DFT results

CaMgAuGa (Amm2)
functional: DFT (r2SCAN)
number of electrons in occupied 5d states per Au atom: 9.7
occupied Au 5d band centre relative to E_F: -5.26 eV
number of electrons in occupied 4s states per Ga atom: 1.5
occupied Ga 4s band centre relative to E_F: -6.07 eV
number of electrons in occupied 4p states per Ga atom: 3.0
occupied Ga 4p band centre relative to E_F: -2.43 eV

TlCeSn2Br8 (P2/m)
functional: r²SCAN+U
number of electrons in occupied 6s states per Tl atom: 2.0
DOS-weighted average of E − E_VBM over occupied Tl 6s states: -3.71 eV
number of electrons in occupied 6p states per Tl atom: 0.8
number of electrons in occupied 5d states per Ce atom: 1.6
number of electrons in occupied 4f states per Ce atom: 1.2
DOS-weighted average of E − E_VBM over occupied Ce 4f states: -0.11 eV

Ba2Pd5Ge3 (Ibam)
functional: DFT (r2SCAN)
number of electrons in occupied 5p states per Ba atom: 6.0
occupied Ba 5p band centre relative to E_F: -13.36 eV
number of electrons in occupied 4d states per Pd atom: 9.4
occupied Pd 4d band centre relative to E_F: -3.12 eV
number of electrons in occupied 4s states per Ge atom: 1.6
occupied Ge 4s band centre relative to E_F: -8.67 eV

C8H8O2 (P21/c)
functional: r²SCAN+rVV10
number of electrons in occupied 2p states per C atom: 2.8
DOS-weighted average of E − E_VBM over occupied C 2p states: -4.82 eV
number of electrons in occupied 1s states per H atom: 0.6
DOS-weighted average of E − E_VBM over occupied H 1s states: -5.63 eV
number of electrons in occupied 2p states per O atom: 4.6
DOS-weighted average of E − E_VBM over occupied O 2p states: -4.11 eV

LaPtSi (P-6m2)
functional: DFT (r2SCAN)
number of electrons in occupied 5d states per La atom: 2.0
occupied La 5d band centre relative to E_F: -2.54 eV
number of electrons in occupied 4f states per La atom: 0.2
occupied La 4f band centre relative to E_F: -1.81 eV
number of electrons in occupied 5d states per Pt atom: 9.0
occupied Pt 5d band centre relative to E_F: -3.67 eV

TiOsSi (Ima2)
functional: DFT (r2SCAN)
number of electrons in occupied 3d states per Ti atom: 2.9
occupied Ti 3d band centre relative to E_F: -2.54 eV
number of electrons in occupied 5d states per Os atom: 7.2
occupied Os 5d band centre relative to E_F: -3.29 eV
number of electrons in occupied 3p states per Si atom: 3.0
occupied Si 3p band centre relative to E_F: -4.29 eV

BaCaZn2Ge2 (P-3m1)
functional: DFT (r2SCAN)
number of electrons in occupied 5p states per Ba atom: 6.0
occupied Ba 5p band centre relative to E_F: -13.95 eV
number of electrons in occupied 3d states per Zn atom: 10
occupied Zn 3d band centre relative to E_F: -7.66 eV
number of electrons in occupied 4s states per Ge atom: 1.7
occupied Ge 4s band centre relative to E_F: -8.46 eV

Cs2TlMo3F12 (C2/m)
functional: r²SCAN+U
number of electrons in occupied 4d states per Mo atom: 3.8
DOS-weighted average of E − E_VBM over occupied Mo 4d states: -2.78 eV
number of electrons in occupied 2p states per F atom: 5.6
DOS-weighted average of E − E_VBM over occupied F 2p states: -4.55 eV

Cs2Ac2NpSe6 (C2/m)
functional: r²SCAN+rVV10
number of electrons in occupied 5p states per Cs atom: 6.0
DOS-weighted average of E − E_VBM over occupied Cs 5p states: -7.99 eV
number of electrons in occupied 6d states per Ac atom: 1.7
number of electrons in occupied 5f states per Ac atom: 0.4
DOS-weighted average of E − E_VBM over occupied Ac 5f states: -2.29 eV
number of electrons in occupied 6d states per Np atom: 2.2

La3Au2Zn (P4/mmm)
functional: DFT (r2SCAN)
number of electrons in occupied 3d states per Zn atom: 9.9
occupied Zn 3d band centre relative to E_F: -7.14 eV

CaYSc (C2/m)
functional: DFT (r2SCAN)
number of electrons in occupied 4d states per Y atom: 2.2
occupied Y 4d band centre relative to E_F: -0.85 eV
number of electrons in occupied 3d states per Sc atom: 1.8
occupied Sc 3d band centre relative to E_F: -0.73 eV

Cs3TaS4 (Pnma)
functional: r²SCAN+rVV10
number of electrons in occupied 5p states per Cs atom: 6.0
DOS-weighted average of E − E_VBM over occupied Cs 5p states: -7.32 eV
number of electrons in occupied 5d states per Ta atom: 3.7
number of electrons in occupied 3p states per S atom: 4.9
DOS-weighted average of E − E_VBM over occupied S 3p states: -1.19 eV

CsHIF7 (P-1)
functional: DFT (r2SCAN)
number of electrons in occupied 2p states per F atom: 5.5
DOS-weighted average of E − E_VBM over occupied F 2p states: -2.74 eV

TlCaFeCl5 (C2/c)
functional: r²SCAN+U+rVV10
number of electrons in occupied 6s states per Tl atom: 2.0
DOS-weighted average of E − E_VBM over occupied Tl 6s states: -3.36 eV
number of electrons in occupied 6p states per Tl atom: 0.7
number of electrons in occupied 3d states per Fe atom: 6.2
DOS-weighted average of E − E_VBM over occupied Fe 3d states: -3.61 eV
number of electrons in occupied 3p states per Cl atom: 5.6

GeNTe (Cm)
functional: r²SCAN+rVV10
number of electrons in occupied 5s states per Te atom: 1.8
DOS-weighted average of E − E_VBM over occupied Te 5s states: -11.09 eV
number of electrons in occupied 5p states per Te atom: 4.0
DOS-weighted average of E − E_VBM over occupied Te 5p states: -2.75 eV

Rb2NiPt2Se4 (Fmmm)
functional: r²SCAN+rVV10
number of electrons in occupied 4p states per Rb atom: 6.0
DOS-weighted average of E − E_VBM over occupied Rb 4p states: -11.77 eV
number of electrons in occupied 3d states per Ni atom: 8.8
DOS-weighted average of E − E_VBM over occupied Ni 3d states: -1.44 eV
number of electrons in occupied 5d states per Pt atom: 8.8
DOS-weighted average of E − E_VBM over occupied Pt 5d states: -3.02 eV

YFeAl (Imma)
functional: DFT (r2SCAN)
number of electrons in occupied 4d states per Y atom: 2.2
occupied Y 4d band centre relative to E_F: -1.84 eV
number of electrons in occupied 3d states per Fe atom: 6.7
occupied Fe 3d band centre relative to E_F: -2.45 eV
number of electrons in occupied 3p states per Al atom: 2.5
occupied Al 3p band centre relative to E_F: -2.57 eV

RhPt12Zn3 (P4/mmm)
functional: DFT (r2SCAN)
number of electrons in occupied 4d states per Rh atom: 8.2
occupied Rh 4d band centre relative to E_F: -2.80 eV
number of electrons in occupied 5d states per Pt atom: 9.0
occupied Pt 5d band centre relative to E_F: -3.43 eV
number of electrons in occupied 3d states per Zn atom: 10
occupied Zn 3d band centre relative to E_F: -7.16 eV

InO(OH) (P2_13)
functional: DFT (r2SCAN)
number of electrons in occupied 5s states per In atom: 0.6
DOS-weighted average of E − E_VBM over occupied In 5s states: -4.53 eV
number of electrons in occupied 5p states per In atom: 0.7
DOS-weighted average of E − E_VBM over occupied In 5p states: -2.85 eV
number of electrons in occupied 2p states per O atom: 4.9
DOS-weighted average of E − E_VBM over occupied O 2p states: -2.15 eV

MgRhAl2 (Cmcm)
functional: DFT (r2SCAN)
number of electrons in occupied 4d states per Rh atom: 8.7
occupied Rh 4d band centre relative to E_F: -2.96 eV
number of electrons in occupied 3p states per Al atom: 2.4
occupied Al 3p band centre relative to E_F: -3.39 eV

Hf2ZrIrN (Cmcm)
functional: DFT (r2SCAN)
number of electrons in occupied 2p states per N atom: 4.1
occupied N 2p band centre relative to E_F: -5.03 eV

CeRuSi2 (P2_1/m)
functional: DFT (r2SCAN)
number of electrons in occupied 5d states per Ce atom: 2.4
occupied Ce 5d band centre relative to E_F: -2.65 eV
number of electrons in occupied 4f states per Ce atom: 1.1
occupied Ce 4f band centre relative to E_F: -0.46 eV
number of electrons in occupied 4d states per Ru atom: 7.5
occupied Ru 4d band centre relative to E_F: -2.84 eV

CuAuBe4 (F-43m)
functional: DFT (r2SCAN)
number of electrons in occupied 3d states per Cu atom: 9.7
occupied Cu 3d band centre relative to E_F: -3.48 eV
number of electrons in occupied 5d states per Au atom: 9.4
occupied Au 5d band centre relative to E_F: -6.23 eV

Zr5TiPd4 (P4/mmm)
functional: DFT (r2SCAN)
number of electrons in occupied 4d states per Zr atom: 3.0
occupied Zr 4d band centre relative to E_F: -2.02 eV
number of electrons in occupied 3d states per Ti atom: 2.8
occupied Ti 3d band centre relative to E_F: -0.96 eV
number of electrons in occupied 4d states per Pd atom: 9.2
occupied Pd 4d band centre relative to E_F: -3.76 eV

Gd3Pt2Tl3 (P-62m)
functional: DFT (r2SCAN)
number of electrons in occupied 6s states per Tl atom: 1.3
occupied Tl 6s band centre relative to E_F: -6.68 eV
number of electrons in occupied 6p states per Tl atom: 2.0
occupied Tl 6p band centre relative to E_F: -2.36 eV

Sc4CTe2S (P2/m)
functional: DFT (r2SCAN)
number of electrons in occupied 5p states per Te atom: 4.7
occupied Te 5p band centre relative to E_F: -3.61 eV
number of electrons in occupied 3p states per S atom: 4.8
occupied S 3p band centre relative to E_F: -5.34 eV

Ca4Ni2RhC5 (C2/m)
functional: DFT (r2SCAN)
number of electrons in occupied 3d states per Ni atom: 8.8
occupied Ni 3d band centre relative to E_F: -1.95 eV
number of electrons in occupied 4d states per Rh atom: 8.2
occupied Rh 4d band centre relative to E_F: -2.28 eV
number of electrons in occupied 2p states per C atom: 3.5
occupied C 2p band centre relative to E_F: -4.58 eV

Hf2Ru3Sn (P4/mmm)
functional: DFT (r2SCAN)
number of electrons in occupied 5d states per Hf atom: 2.8
occupied Hf 5d band centre relative to E_F: -3.39 eV
number of electrons in occupied 4d states per Ru atom: 7.5
occupied Ru 4d band centre relative to E_F: -3.05 eV
number of electrons in occupied 5s states per Sn atom: 1.2
occupied Sn 5s band centre relative to E_F: -9.32 eV

C26H27NO4 (P1)
functional: r²SCAN+rVV10
number of electrons in occupied 2p states per C atom: 2.8
DOS-weighted average of E − E_VBM over occupied C 2p states: -5.21 eV
number of electrons in occupied 1s states per H atom: 0.7
DOS-weighted average of E − E_VBM over occupied H 1s states: -5.76 eV
number of electrons in occupied 2p states per O atom: 4.3
DOS-weighted average of E − E_VBM over occupied O 2p states: -4.65 eV

Y2Ni3ZnGa4 (P-4m2)
functional: DFT (r2SCAN)
number of electrons in occupied 4s states per Ga atom: 1.2
occupied Ga 4s band centre relative to E_F: -6.75 eV
number of electrons in occupied 4p states per Ga atom: 2.5
occupied Ga 4p band centre relative to E_F: -2.86 eV

Ni2(SO4)3 (C2/c)
functional: r²SCAN+U
number of electrons in occupied 3d states per Ni atom: 8.1
occupied Ni 3d band centre relative to E_F: -2.77 eV
number of electrons in occupied 3p states per S atom: 1.2
occupied S 3p band centre relative to E_F: -6.33 eV
number of electrons in occupied 2p states per O atom: 4.8
occupied O 2p band centre relative to E_F: -3.26 eV

Mg2AgSn2 (Cmmm)
functional: DFT (r2SCAN)
number of electrons in occupied 4d states per Ag atom: 9.9
occupied Ag 4d band centre relative to E_F: -5.52 eV
number of electrons in occupied 5s states per Sn atom: 1.7
occupied Sn 5s band centre relative to E_F: -6.90 eV
number of electrons in occupied 5p states per Sn atom: 2.8
occupied Sn 5p band centre relative to E_F: -3.05 eV